Simulation summary

Formula & Theory & Remark & I-Si separation at the saddle point for the dissociating bond [Å] & Bader charge on the adsorbate in the transition state (net) [e] & Change in forward activation energy on including zero-point energy [eV] \\
\hline
elementary step cyclo[CH(SiI)CHCHCHCH]* → cyclo[CH(Si)CHCHCHCH]* + I* on NiSi(010) with mixed Ni/Si termination (lattice setting b < a < c) & rev-vdW-DF2 & the saddle has no imaginary mode on a rigid slab & 3.23 & -1.32 & -0.03 \\